Compound  Case  Functional  Outer atoms move out from slab middle (O) [Å]
monoclinic lanthanum nickel manganese oxide  (010) face, outermost layer 2 O, subsurface La₂NiMnO₂  r²SCAN+U  -0.26